First-principles data

In3O2Y6 (space group I4/mmm) by HISS -> D(E) averaged from about 0.4 eV below to about 0.4 eV above EF 0.339 states/eV per atom
Sn3GeSi8 (space group Cm) by r²SCAN -> D(E) averaged from about 0.4 eV below to about 0.4 eV above EF 0.092 states/eV per atom
FeBiO4 (space group I41/a) by r²SCAN-L -> D(E) averaged from about 0.4 eV below to about 0.4 eV above EF 0.285 states/eV per atom, spin polarisation of the electronic states near the Fermi level 82.32 %, largest atomic spin magnetic moment 2.515 Bohr magnetons
Se10Sn3Ta2 (space group P-3m1) by r²SCAN+rVV10 -> D(E) averaged from about 0.4 eV below to about 0.4 eV above EF 0.275 states/eV per atom
Ta7Fe6 (space group R-3m) by v2-sregTM -> D(E) averaged from about 0.4 eV below to about 0.4 eV above EF 0.940 states/eV per atom, spin polarisation of the electronic states near the Fermi level -8.62 %, largest atomic spin magnetic moment 1.379 Bohr magnetons
Pt3Se10SnZr (space group P3m1), +0.8% biaxial strain in the (0001) plane by r²SCAN+D3(BJ) -> D(E) averaged from about 0.4 eV below to about 0.4 eV above EF 0.152 states/eV per atom, energy relative to the unstrained structure 1.482 meV per atom, average of the two in-plane principal stresses (tension taken as positive) 1.298 GPa
Hf2ZrTiSe8 (space group C2/m) by BEEF-vdW -> D(E) averaged from about 0.4 eV below to about 0.4 eV above EF 0.183 states/eV per atom
AsP3Sc8Se4 (space group R-3m) by r²SCAN+SOC -> D(E) averaged from about 0.4 eV below to about 0.4 eV above EF 0.391 states/eV per atom